Relaxed structures from a DFT study of interstitial Fe in Al2O3 (R-3c)

They can include metastable forms and reference structures, such as a clean host or a free molecule. Learned potentials proposed many of the starting structures, and made any amorphous part.

A periodic cell (Al76FeO114, charge -2, net moment 2 μB), relaxed in HSE06:
191
Lattice="4.7596 10.9917 -4.3321 7.1393 -9.6178 -4.3321 -11.8989 -1.374 -4.3321" pbc="T T T"
Al 0.002 -0.016 -11.069
Al 0.001 -2.775 -10.592
Al -2.374 1.381 -10.595
Al 2.375 1.373 -10.589
O -2.809 -3.014 -9.963
O -3.087 -5.448 -9.758
O -0.805 -4.212 -9.773
O -0.718 -1.271 -9.766
O -3.302 0.011 -9.841
O -0.721 1.269 -9.764
O 1.658 -2.863 -9.746
O 4.016 -1.257 -9.747
O 1.459 -0.003 -9.747
O 6.215 -0.001 -9.706
O 4.009 1.26 -9.747
O -3.099 2.863 -9.745
O 1.647 2.856 -9.745
O -0.917 4.133 -9.745
O -3.107 5.386 -9.743
Al -4.735 -5.502 -8.898
Al 0.047 -5.53 -8.9
Al -2.407 -1.42 -8.919
Al 2.377 -1.377 -8.904
Al -4.741 2.719 -8.874
Al -0.007 2.751 -8.906
Al 4.74 2.758 -8.921
Al -2.367 6.872 -8.892
O -4.198 -1.972 -8.765
Al 7.129 -1.402 -8.841
Al -4.805 -0.192 -8.727
Al -2.316 -4.162 -8.518
Al -4.754 -8.244 -8.41
Al 2.384 -4.114 -8.412
Al -0.003 -0.006 -8.434
Al 4.749 -0.009 -8.419
Al 9.537 -0.013 -8.413
Al -2.378 4.122 -8.41
Al 2.364 4.116 -8.423
Al -4.751 8.239 -8.424
O 5.456 1.546 -7.669
O -3.835 -9.627 -7.578
O -6.409 -8.351 -7.576
O -1.663 -8.353 -7.575
O -4.032 -6.77 -7.574
O 0.74 -6.758 -7.572
O -6.211 -5.489 -7.579
O -1.439 -5.514 -7.586
O 3.306 -5.481 -7.558
O -3.986 -4.272 -7.608
O 0.737 -4.232 -7.562
O 5.492 -4.234 -7.566
O -1.675 -2.669 -7.614
O 7.88 -2.669 -7.605
O -6.482 -2.639 -7.601
O 3.108 -2.634 -7.577
O 0.918 -1.386 -7.585
O 5.663 -1.394 -7.625
O 10.503 -1.403 -7.648
O -6.53 -0.115 -7.605
O -1.613 -0.107 -7.616
O 3.097 -0.109 -7.578
O 7.881 -0.125 -7.557
O 0.732 1.489 -7.593
O 10.26 1.488 -7.588
O -6.213 2.741 -7.568
O -1.446 2.749 -7.575
O 3.284 2.757 -7.584
O 8.06 2.769 -7.61
O 0.724 4.011 -7.575
O 5.48 4.03 -7.583
O -4.023 4.051 -7.577
O -6.381 5.597 -7.593
O -1.658 5.592 -7.557
O 3.112 5.589 -7.571
O -3.837 6.873 -7.577
O -6.392 8.128 -7.582
O -4.025 9.73 -7.584
O -3.984 1.606 -7.53
O 0.925 6.85 -7.527
O -1.654 8.108 -7.531
Al -4.642 -2.576 -7.173
Al 7.098 1.397 -6.87
Al 9.559 -2.806 -6.85
Al -7.123 -6.857 -6.722
Al -2.391 -6.861 -6.736
Al 2.384 -6.851 -6.713
Al -0.043 -2.741 -6.74
Al 4.787 -2.718 -6.742
Al -2.356 1.328 -6.743
Al -7.149 1.37 -6.736
Al 2.361 1.378 -6.739
Al -4.746 5.505 -6.732
Al -0.004 5.499 -6.725
Al 4.76 5.495 -6.73
Al -2.374 9.61 -6.729
Fe -4.568 -0.305 -6.605
Al -0.004 -5.486 -6.259
Al 2.357 -1.385 -6.265
Al -9.513 2.716 -6.253
Al 4.748 2.746 -6.268
Al -0.01 2.753 -6.26
Al 2.38 -9.616 -6.159
Al 4.767 -5.479 -6.244
Al -4.759 -5.425 -6.24
Al -7.116 -1.398 -6.228
Al -2.499 -1.427 -6.162
Al -4.714 2.76 -6.239
Al -2.367 6.877 -6.249
Al 2.369 6.87 -6.232
Al 7.146 6.859 -6.25
Al 7.25 -1.307 -6.075
O 6.101 0.247 -5.7
O 4.037 -9.726 -5.373
O 1.655 -8.101 -5.387
O 6.413 -8.126 -5.403
O -0.925 -6.867 -5.421
O 3.847 -6.848 -5.401
O -3.105 -5.621 -5.403
O 1.652 -5.596 -5.407
O 6.417 -5.606 -5.403
O -5.507 -4.021 -5.373
O -0.724 -4.023 -5.398
O 4.035 -4.005 -5.404
O -8.083 -2.76 -5.413
O 1.445 -2.748 -5.409
O 6.232 -2.741 -5.414
O -10.257 -1.491 -5.41
O -0.751 -1.501 -5.411
O 3.994 -1.503 -5.425
O -7.882 0.115 -5.402
O 1.623 0.105 -5.424
O -10.444 1.357 -5.409
O -5.67 1.382 -5.377
O -0.899 1.386 -5.407
O 3.767 1.403 -5.425
O -7.858 2.614 -5.41
O 1.627 2.642 -5.412
O -3.087 2.665 -5.366
O 6.414 2.659 -5.448
O -5.449 4.227 -5.396
O -0.726 4.234 -5.401
O 4.036 4.219 -5.416
O -3.294 5.513 -5.396
O 1.47 5.478 -5.402
O 6.23 5.48 -5.408
O -0.727 6.741 -5.4
O 4.043 6.734 -5.412
O 6.409 8.347 -5.422
O 1.654 8.356 -5.382
O 3.846 9.624 -5.407
O -3.223 -2.803 -5.221
O -3.022 0.166 -5.24
O -5.663 -1.416 -5.128
Al 4.767 -8.231 -4.566
Al 2.377 -4.108 -4.566
Al -9.52 -0.012 -4.569
Al -0.023 -0.013 -4.578
Al 4.66 0.004 -4.593
Al -2.375 4.141 -4.558
Al 2.385 4.107 -4.575
Al 4.773 8.236 -4.581
Al -2.363 -4.161 -4.515
Al -4.773 0.014 -4.352
Al -4.755 -2.763 -4.162
Al 2.372 -6.845 -4.084
Al -0.008 -2.753 -4.085
Al 4.752 -2.756 -4.092
Al -7.155 1.369 -4.079
Al -2.365 1.407 -4.055
Al 2.345 1.376 -4.09
Al 0.004 5.486 -4.085
Al 4.795 5.48 -4.097
O 3.242 -0.01 -3.263
O 3.138 5.342 -3.275
O 3.116 -5.379 -3.24
O 0.926 -4.128 -3.243
O -1.612 -2.877 -3.177
O 3.098 -2.868 -3.248
O -4.04 -1.254 -3.165
O 0.721 -1.266 -3.249
O -1.446 0.008 -3.21
O -4.019 1.286 -3.171
O 0.715 1.264 -3.24
O -1.64 2.874 -3.22
O 3.089 2.853 -3.242
O 0.924 4.111 -3.243
O -6.234 0.068 -3.132
Al -2.377 -1.384 -2.387
Al 2.371 -1.379 -2.408
Al 0.003 2.75 -2.391
Al -0.003 0.001 -1.924
